HSE06 run on RbKZrBr6 [P-31c, No. 163] finished: computed minimum vertical gap between the valence and conduction bands = 4.06 eV, computed electronic band gap Eg with SOC included = 3.97 eV
r²SCAN+rVV10 run on La6Al2SiSe14 [P3, No. 143] finished: bulk modulus B = 56 GPa